Calculated properties

| crystal | symmetry | system | functional | in-plane normal stress component parallel to [2-1-10] at the stress maximum (positive if tensile) [GPa] | in-plane normal stress component orthogonal to [2-1-10] at the stress maximum (positive if tensile) [GPa] | d_min(Ge–Te) at peak stress (neighbor pairs of the unstrained lattice) [angstrom] | length of the longest original Ge–Te bond at the stress maximum [angstrom] |
|---|---|---|---|---|---|---|---|
| germanium telluride | R3m | polar rhombohedral structure, in uniaxial strain normal to (0001), lateral lattice held | r²SCAN | 1.71 | 1.71 | 2.82 | 3.66 |